Relaxed structures from a DFT study of RuCp2 adsorbed on bare C54-TiSi2(001)

They can include metastable forms and reference structures, such as a clean host or a free molecule. Learned potentials proposed many of the starting structures, and made any amorphous part.

A slab (10 C, 10 H, 1 Ru, 64 Si and 32 Ti atoms), relaxed in r2SCAN+rVV10 with the first 48 atoms held:
117
Lattice="12.5473 0 0 -1.763 12.492 0 0 0 27" pbc="T T F"
Si 4.962 0.254 5
Ti 2.242 0.781 5
Si 12.07 1.307 5
Si 9.447 1.816 5
Ti 6.727 2.342 5
Si 4.008 2.869 5
Si 1.384 3.377 5
Ti 11.212 3.904 5
Si 8.493 4.43 5
Si 5.869 4.939 5
Ti 3.15 5.465 5
Si 0.43 5.992 5
Si 10.354 6.5 5
Ti 7.635 7.027 5
Si 4.915 7.553 5
Si 2.292 8.062 5
Ti -0.428 8.588 5
Si 9.4 9.115 5
Si 6.776 9.623 5
Ti 4.057 10.15 5
Si 1.337 10.676 5
Si -1.286 11.184 5
Ti 8.542 11.711 5
Si 5.822 12.238 5
Ti 0 0 7.127
Si 9.828 0.527 7.127
Si 7.204 1.035 7.127
Ti 4.485 1.562 7.127
Si 1.765 2.088 7.127
Si 11.689 2.596 7.127
Ti 8.97 3.123 7.127
Si 6.25 3.65 7.127
Si 3.627 4.158 7.127
Ti 0.907 4.684 7.127
Si 10.735 5.211 7.127
Si 8.112 5.719 7.127
Ti 5.392 6.246 7.127
Si 2.673 6.773 7.127
Si 0.049 7.281 7.127
Ti 9.877 7.808 7.127
Si 7.157 8.334 7.127
Si 4.534 8.842 7.127
Ti 1.815 9.369 7.127
Si -0.905 9.896 7.127
Si 9.019 10.404 7.127
Ti 6.299 10.931 7.127
Si 3.58 11.457 7.127
Si 0.956 11.965 7.127
Si 0.932 1.04 9.241
Ti 10.743 1.579 9.237
Si -0.015 3.623 9.246
Ti 7.183 4.686 9.231
Si 1.838 5.71 9.241
Si 8.957 6.728 9.233
Si 7.184 12.022 9.247
Ti 6.272 0.009 9.316
Si 3.563 0.508 9.274
Si 8.022 2.138 9.279
Si 5.409 2.616 9.262
Ti 2.703 3.121 9.305
Si 9.911 4.124 9.285
Si 4.462 5.239 9.291
Ti -0.879 6.237 9.318
Ti 3.598 7.795 9.269
Si 0.88 8.335 9.25
Si 10.773 8.839 9.254
Si 2.771 10.36 9.301
Si 9.85 11.531 9.26
Si 6.322 7.272 9.357
Ti 8.101 9.38 9.362
Si 5.383 9.892 9.35
Ti 0.01 10.91 9.38
Ti 1.262 6.989 11.318
Si 8.62 7.826 11.319
Ti 10.233 10.19 11.288
Si -0.584 12.383 11.321
Ti 8.482 0.87 11.393
Si 5.773 1.454 11.364
Si 3.222 1.691 11.392
Ti 0.497 2.343 11.396
Si 10.349 2.797 11.429
Si 7.63 3.475 11.422
Ti 4.899 3.916 11.415
Si 2.18 4.555 11.37
Si -0.373 4.759 11.354
Ti 9.492 5.429 11.387
Si 4.101 6.476 11.398
Si 11.157 7.75 11.417
Si 2.987 8.952 11.436
Si 7.597 10.952 11.368
Ti 2.362 11.703 11.437
Si 11.156 0.363 11.457
Si 6.769 5.841 11.456
Si 5.101 11.204 11.496
Ti 5.829 8.597 11.622
Si 0.423 9.468 11.611
Ru 3.795 10.243 13.116
C 0.583 10.15 13.452
H 1.637 12.15 13.528
H -0.343 10.721 13.647
C 1.796 11.065 13.647
H 6.773 7.333 13.84
H 8.606 9.278 13.797
C 6.556 8.392 13.857
C 7.552 9.414 14.005
C 5.337 8.932 14.391
C 0.798 9.088 14.467
H 0.158 8.219 14.561
C 6.971 10.54 14.576
H 4.507 8.313 14.71
C 5.61 10.26 14.835
C 2.511 10.608 14.818
H 7.473 11.475 14.785
C 1.885 9.358 15.229
H 4.982 10.865 15.468
H 2.988 11.276 15.527
H 2.244 8.746 16.047

A slab (10 C, 10 H, 1 Ru, 64 Si and 32 Ti atoms), relaxed in rev-vdW-DF2 with the first 48 atoms held:
117
Lattice="12.6175 0 0 -1.7729 12.5619 0 0 0 27.1512" pbc="T T F"
Si 4.99 0.255 5.028
Ti 2.255 0.785 5.028
Si 12.138 1.314 5.028
Si 9.5 1.826 5.028
Ti 6.765 2.355 5.028
Si 4.03 2.885 5.028
Si 1.392 3.396 5.028
Ti 11.275 3.926 5.028
Si 8.541 4.455 5.028
Si 5.902 4.967 5.028
Ti 3.168 5.496 5.028
Si 0.432 6.026 5.028
Si 10.412 6.536 5.028
Ti 7.678 7.066 5.028
Si 4.942 7.595 5.028
Si 2.305 8.107 5.028
Ti -0.43 8.636 5.028
Si 9.453 9.166 5.028
Si 6.814 9.677 5.028
Ti 4.08 10.207 5.028
Si 1.344 10.736 5.028
Si -1.293 11.247 5.028
Ti 8.59 11.777 5.028
Si 5.855 12.306 5.028
Ti 0 0 7.167
Si 9.883 0.53 7.167
Si 7.244 1.041 7.167
Ti 4.51 1.571 7.167
Si 1.775 2.1 7.167
Si 11.755 2.611 7.167
Ti 9.02 3.141 7.167
Si 6.285 3.67 7.167
Si 3.647 4.181 7.167
Ti 0.912 4.71 7.167
Si 10.795 5.24 7.167
Si 8.157 5.751 7.167
Ti 5.422 6.281 7.167
Si 2.688 6.811 7.167
Si 0.049 7.322 7.167
Ti 9.932 7.852 7.167
Si 7.197 8.381 7.167
Si 4.559 8.892 7.167
Ti 1.825 9.421 7.167
Si -0.91 9.951 7.167
Si 9.069 10.462 7.167
Ti 6.334 10.992 7.167
Si 3.6 11.521 7.167
Si 0.961 12.032 7.167
Si 3.588 0.514 9.326
Si 0.929 1.044 9.294
Ti 10.806 1.586 9.295
Si 8.075 2.147 9.325
Si 5.433 2.624 9.317
Si -0.008 3.651 9.301
Si 9.957 4.153 9.33
Ti 7.22 4.712 9.286
Si 4.495 5.268 9.342
Si 1.844 5.738 9.292
Si 9.014 6.77 9.284
Ti 3.617 7.84 9.32
Si 0.892 8.379 9.295
Si 10.83 8.884 9.303
Si 9.911 11.588 9.305
Si 7.222 12.078 9.298
Ti 6.308 0.01 9.363
Ti 2.718 3.138 9.353
Ti -0.883 6.274 9.365
Si 6.351 7.316 9.408
Ti 8.146 9.432 9.408
Si 5.413 9.95 9.397
Si 2.779 10.423 9.352
Ti 0.011 10.968 9.431
Ti 10.299 10.24 11.342
Ti 8.535 0.863 11.437
Si 5.806 1.445 11.439
Ti 0.486 2.356 11.446
Si 2.198 4.569 11.44
Si -0.377 4.806 11.426
Ti 9.541 5.467 11.44
Ti 1.28 7.03 11.371
Si 8.66 7.883 11.384
Si 7.634 10.985 11.437
Si -0.568 12.449 11.392
Si 11.229 0.323 11.508
Si 3.232 1.714 11.462
Si 10.386 2.838 11.484
Si 7.691 3.48 11.483
Ti 4.934 3.936 11.466
Si 6.804 5.886 11.524
Si 4.129 6.514 11.467
Si 11.233 7.782 11.479
Si 3.001 9.005 11.495
Ti 2.372 11.77 11.494
Si 5.125 11.281 11.552
Ti 5.854 8.658 11.666
Si 0.428 9.531 11.671
Ru 3.815 10.312 13.178
C 0.589 10.212 13.521
H 1.64 12.224 13.593
H -0.348 10.783 13.713
C 1.803 11.13 13.711
H 8.654 9.388 13.832
H 6.845 7.404 13.891
C 6.606 8.467 13.895
C 7.588 9.512 14.035
C 5.375 8.989 14.434
C 0.808 9.145 14.534
H 0.165 8.268 14.63
C 6.989 10.633 14.611
H 4.559 8.348 14.771
H 7.481 11.582 14.823
C 5.628 10.33 14.877
C 2.526 10.672 14.885
C 1.903 9.416 15.296
H 5.003 10.918 15.541
H 3.003 11.346 15.6
H 2.268 8.799 16.118

A slab (10 C, 10 H, 1 Ru, 64 Si and 32 Ti atoms), relaxed in vdW-DF2 with the first 48 atoms held:
117
Lattice="12.8861 0 0 -1.8106 12.8293 0 0 0 27.729" pbc="T T F"
Si 5.096 0.261 5.135
Ti 2.303 0.802 5.135
Si 12.396 1.342 5.135
Si 9.702 1.865 5.135
Ti 6.909 2.405 5.135
Si 4.116 2.946 5.135
Si 1.421 3.468 5.135
Ti 11.515 4.009 5.135
Si 8.722 4.55 5.135
Si 6.028 5.072 5.135
Ti 3.235 5.613 5.135
Si 0.442 6.154 5.135
Si 10.634 6.676 5.135
Ti 7.841 7.217 5.135
Si 5.048 7.757 5.135
Si 2.354 8.28 5.135
Ti -0.44 8.82 5.135
Si 9.654 9.361 5.135
Si 6.959 9.883 5.135
Ti 4.166 10.424 5.135
Si 1.373 10.964 5.135
Si -1.321 11.486 5.135
Ti 8.773 12.027 5.135
Si 5.979 12.568 5.135
Ti 0 0 7.319
Si 10.093 0.541 7.319
Si 7.399 1.063 7.319
Ti 4.606 1.604 7.319
Si 1.813 2.144 7.319
Si 12.005 2.666 7.319
Ti 9.212 3.207 7.319
Si 6.419 3.749 7.319
Si 3.725 4.27 7.319
Ti 0.931 4.811 7.319
Si 11.025 5.352 7.319
Si 8.331 5.873 7.319
Ti 5.538 6.415 7.319
Si 2.745 6.956 7.319
Si 0.05 7.478 7.319
Ti 10.144 8.019 7.319
Si 7.35 8.559 7.319
Si 4.656 9.081 7.319
Ti 1.864 9.622 7.319
Si -0.929 10.163 7.319
Si 9.262 10.685 7.319
Ti 6.469 11.226 7.319
Si 3.677 11.766 7.319
Si 0.982 12.288 7.319
Si 0.96 8.541 9.438
Si 3.658 0.511 9.507
Si 0.935 1.067 9.47
Ti 11.041 1.598 9.539
Si 8.299 2.211 9.518
Si 5.562 2.632 9.497
Si -0.042 3.738 9.515
Si 10.138 4.284 9.493
Si 4.567 5.369 9.514
Si 1.968 5.841 9.549
Ti -0.884 6.418 9.541
Si 9.153 6.929 9.526
Si 6.572 7.515 9.55
Ti 3.709 7.994 9.513
Si 11.073 9.07 9.461
Si 2.849 10.601 9.533
Si 10.135 11.843 9.47
Si 7.412 12.286 9.468
Ti 4.635 12.824 9.513
Ti 2.785 3.196 9.568
Ti 7.345 4.842 9.629
Ti 8.354 9.608 9.577
Si 5.516 10.162 9.573
Ti 0.028 11.203 9.593
Si 5.575 6.468 11.539
Ti 10.571 10.45 11.501
Ti 8.782 0.811 11.591
Si 5.854 1.401 11.649
Ti 0.494 2.401 11.632
Ti 4.994 3.942 11.64
Ti 9.915 5.631 11.63
Ti 1.239 7.211 11.552
Si 7.761 11.12 11.611
Si -0.516 12.732 11.576
Si 3.304 1.651 11.696
Si -0.272 4.887 11.722
Si 11.54 8.021 11.664
Si 9.078 8.077 11.7
Si 3.036 9.158 11.71
Ti 2.444 11.985 11.667
Si 11.52 0.075 11.8
Si 7.645 3.097 11.802
Si 2.228 4.777 11.788
Si 5.227 11.56 11.76
Ti 5.978 9.015 11.921
Si 0.439 9.754 11.922
Si 10.846 2.276 12.184
Si 7.437 5.242 12.545
Ru 3.88 10.524 13.369
C 0.547 10.381 13.832
H -0.39 10.926 14.024
H 1.625 12.38 14.013
C 1.751 11.299 14.093
H 6.856 7.699 14.17
H 8.768 9.578 14.199
C 6.684 8.763 14.267
C 7.729 9.733 14.453
C 0.759 9.255 14.799
H 0.11 8.391 14.861
C 5.494 9.321 14.877
C 7.203 10.858 15.108
H 4.654 8.717 15.194
C 2.505 10.74 15.181
H 7.742 11.764 15.347
C 5.839 10.612 15.388
C 1.878 9.465 15.545
H 3.071 11.33 15.891
H 5.204 11.258 15.973
H 2.257 8.803 16.312

A slab (10 C, 10 H, 1 Ru, 64 Si and 32 Ti atoms), relaxed in optB88-vdW with the first 48 atoms held:
117
Lattice="12.6778 0 0 -1.7814 12.6219 0 0 0 27.2808" pbc="T T F"
Si 5.014 0.257 5.052
Ti 2.265 0.789 5.052
Si 12.195 1.321 5.052
Si 9.545 1.835 5.052
Ti 6.797 2.366 5.052
Si 4.05 2.899 5.052
Si 1.398 3.412 5.052
Ti 11.329 3.945 5.052
Si 8.581 4.476 5.052
Si 5.93 4.99 5.052
Ti 3.183 5.522 5.052
Si 0.434 6.054 5.052
Si 10.462 6.568 5.052
Ti 7.714 7.1 5.052
Si 4.966 7.632 5.052
Si 2.316 8.146 5.052
Ti -0.433 8.677 5.052
Si 9.498 9.21 5.052
Si 6.847 9.723 5.052
Ti 4.099 10.256 5.052
Si 1.351 10.787 5.052
Si -1.299 11.3 5.052
Ti 8.631 11.833 5.052
Si 5.883 12.365 5.052
Ti 0 0 7.201
Si 9.93 0.532 7.201
Si 7.279 1.046 7.201
Ti 4.532 1.578 7.201
Si 1.783 2.11 7.201
Si 11.811 2.623 7.201
Ti 9.063 3.156 7.201
Si 6.315 3.688 7.201
Si 3.665 4.201 7.201
Ti 0.916 4.733 7.201
Si 10.847 5.265 7.201
Si 8.196 5.779 7.201
Ti 5.448 6.311 7.201
Si 2.701 6.843 7.201
Si 0.049 7.357 7.201
Ti 9.98 7.889 7.201
Si 7.231 8.421 7.201
Si 4.581 8.934 7.201
Ti 1.834 9.466 7.201
Si -0.914 9.999 7.201
Si 9.113 10.512 7.201
Ti 6.364 11.045 7.201
Si 3.617 11.576 7.201
Si 0.966 12.089 7.201
Si 0.937 1.042 9.334
Ti 10.858 1.592 9.325
Si -0.006 3.667 9.339
Ti 7.256 4.735 9.321
Si 1.848 5.768 9.328
Si 9.059 6.801 9.326
Si 0.894 8.422 9.322
Si 10.874 8.931 9.343
Si 9.956 11.652 9.342
Si 7.254 12.138 9.337
Ti 6.34 0.01 9.411
Si 3.61 0.508 9.365
Si 8.114 2.165 9.369
Si 5.457 2.636 9.355
Ti 2.732 3.152 9.412
Si 10.006 4.16 9.378
Si 4.516 5.306 9.385
Ti -0.89 6.304 9.414
Ti 3.631 7.879 9.355
Si 5.441 9.992 9.441
Si 2.795 10.466 9.392
Si 6.384 7.346 9.456
Ti 8.187 9.476 9.454
Ti 0.009 11.021 9.478
Ti 1.263 7.073 11.396
Si 8.717 7.907 11.436
Ti 10.336 10.3 11.374
Si -0.599 12.507 11.442
Ti 8.564 0.871 11.475
Si 5.827 1.477 11.488
Si 3.262 1.677 11.506
Ti 0.51 2.368 11.478
Si 7.719 3.516 11.544
Ti 4.941 3.958 11.493
Si 2.193 4.632 11.489
Si -0.374 4.805 11.476
Ti 9.595 5.485 11.475
Si 4.155 6.559 11.522
Si 11.278 7.853 11.529
Si 3.001 9.029 11.547
Si 7.679 11.059 11.484
Ti 2.406 11.817 11.532
Si 11.27 0.366 11.579
Si 10.467 2.795 11.563
Si 6.84 5.883 11.587
Si 5.17 11.311 11.595
Ti 5.889 8.693 11.714
Si 0.426 9.579 11.737
Ru 3.829 10.35 13.21
C 0.59 10.249 13.591
H 1.649 12.255 13.672
H -0.342 10.816 13.79
C 1.806 11.166 13.782
H 8.696 9.44 13.889
H 6.846 7.502 13.96
C 6.633 8.568 13.973
C 7.64 9.586 14.105
C 5.422 9.117 14.533
C 0.814 9.174 14.596
H 0.171 8.302 14.693
C 7.072 10.722 14.684
H 4.601 8.496 14.885
C 2.541 10.691 14.938
H 7.584 11.659 14.884
C 5.712 10.449 14.967
C 1.918 9.434 15.347
H 5.082 11.078 15.583
H 3.036 11.349 15.65
H 2.29 8.81 16.156

A slab (64 Si and 32 Ti atoms), relaxed in vdW-DF2 with the first 48 atoms held:
96
Lattice="12.8861 0 0 -1.8106 12.8293 0 0 0 27.729" pbc="T T F"
Si 5.096 0.261 5.135
Ti 2.303 0.802 5.135
Si 12.396 1.342 5.135
Si 9.702 1.865 5.135
Ti 6.909 2.405 5.135
Si 4.116 2.946 5.135
Si 1.421 3.468 5.135
Ti 11.515 4.009 5.135
Si 8.722 4.55 5.135
Si 6.028 5.072 5.135
Ti 3.235 5.613 5.135
Si 0.442 6.154 5.135
Si 10.634 6.676 5.135
Ti 7.841 7.217 5.135
Si 5.048 7.757 5.135
Si 2.354 8.28 5.135
Ti -0.44 8.82 5.135
Si 9.654 9.361 5.135
Si 6.959 9.883 5.135
Ti 4.166 10.424 5.135
Si 1.373 10.964 5.135
Si -1.321 11.486 5.135
Ti 8.773 12.027 5.135
Si 5.979 12.568 5.135
Ti 0 0 7.319
Si 10.093 0.541 7.319
Si 7.399 1.063 7.319
Ti 4.606 1.604 7.319
Si 1.813 2.144 7.319
Si 12.005 2.666 7.319
Ti 9.212 3.207 7.319
Si 6.419 3.749 7.319
Si 3.725 4.27 7.319
Ti 0.931 4.811 7.319
Si 11.025 5.352 7.319
Si 8.331 5.873 7.319
Ti 5.538 6.415 7.319
Si 2.745 6.956 7.319
Si 0.05 7.478 7.319
Ti 10.144 8.019 7.319
Si 7.35 8.559 7.319
Si 4.656 9.081 7.319
Ti 1.864 9.622 7.319
Si -0.929 10.163 7.319
Si 9.262 10.685 7.319
Ti 6.469 11.226 7.319
Si 3.677 11.766 7.319
Si 0.982 12.288 7.319
Si 3.738 0.462 9.467
Si 0.802 1.125 9.457
Si 8.284 2.182 9.505
Ti 2.763 3.197 9.547
Si -0.084 3.791 9.489
Si 10.137 4.292 9.457
Si 4.607 5.369 9.52
Ti -0.872 6.46 9.543
Si 6.554 7.434 9.477
Ti 3.737 7.984 9.498
Si 0.931 8.606 9.48
Si 11.103 9.095 9.506
Ti 8.331 9.601 9.544
Si 5.547 10.164 9.481
Si 2.834 10.58 9.515
Si 7.436 12.262 9.461
Ti 11.021 1.603 9.565
Si 5.499 2.624 9.567
Ti 7.363 4.806 9.634
Si 1.986 5.836 9.551
Si 9.215 6.933 9.566
Ti 0.017 11.259 9.584
Si 10.144 11.849 9.559
Ti 4.61 12.811 9.558
Si 2.281 0.902 11.364
Ti 8.65 0.726 11.549
Ti 0.268 2.481 11.593
Ti 10.005 5.572 11.611
Si 5.752 6.427 11.63
Ti 1.361 7.208 11.579
Ti 6.253 8.905 11.583
Ti 10.584 10.447 11.623
Si 7.786 11.127 11.63
Ti 2.44 11.937 11.64
Ti 5.01 4.015 11.667
Si 2.299 4.697 11.746
Si -0.152 5.006 11.728
Si 11.42 7.959 11.687
Si 3.279 9.328 11.653
Si 0.733 9.719 11.69
Si 5.218 11.283 11.655
Si 5.567 1.436 11.778
Si 7.497 2.946 11.767
Si 8.922 8.005 11.799
Si 11.392 0.025 11.904
Si 10.655 2.184 12.252
Si 7.559 5.108 12.537
Si -0.14 11.702 12.546
